Simulation summary

| Crystal | Case | Functional | Remark | Result |
|---|---|---|---|---|
| a free-standing (001) film of 6 cation layers cut from non-polar orthorhombic (Pbcn) HfO2 | indexed on a 4.9 × 5.7 × 5.2 Å cell, with 1 H2O taken up on each face per 28 Å² cell | r2SCAN+rVV10 | not checked against measurements; sensitive to the arrangement of H | unsigned vacuum potential jump ΔV_vac between opposite faces 0.01 eV; change in ionization potential relative to the bare film (from the bulk VBM, averaged over both surfaces) -0.93 eV |
| free-standing (211) slab of antipolar orthorhombic (Pbca) Hf₀.₅Zr₀.₅O₂ with 5 cation layers | Miller indices referred to a 10.0 × 5.2 × 5.1 Å cell, alternating Hf and Zr planes, 4 H₂O adsorbed per 90 Å² cell on each surface | r2SCAN+rVV10 | not checked against measurements; sensitive to the arrangement of H | unsigned vacuum potential jump ΔV_vac between opposite faces 0.37 eV; change in ionization potential relative to the bare film (from the bulk VBM, averaged over both surfaces) -0.88 eV |
| t-ZrO₂ (110) slab in vacuum (P42/nmc, 6 cation layers) | Miller indices referred to a 3.6 × 3.6 × 5.2 Å cell, 2 HF adsorbed per 26 Å² surface cell on each side | LDA on r2SCAN+rVV10 geometries | not checked against measurements; sensitive to the arrangement of H | unsigned vacuum potential jump ΔV_vac between opposite faces 0.00 eV |
| a free-standing (101) film of 6 cation layers cut from rutile (P42/mnm) GeO2 | 2×1 cell, with 2 HCl taken up on each face per 46 Å² cell | LDA on r2SCAN+rVV10 geometries | not checked against measurements; sensitive to the arrangement of H | unsigned vacuum potential jump ΔV_vac between opposite faces 0.00 eV |